| Formula | Space group | Method | Result |
|---|---|---|---|
| Sc₆Ni₅Ga | Cmmm, no. 65 | r²SCAN | number of 4p electrons per gallium atom in filled states 2.8; mean energy of the filled gallium 4p states measured from the Fermi level -2.50 eV |
| TiGaAl2 | P4/mmm | r²SCAN | mean atomic volume 15 Å3/atom |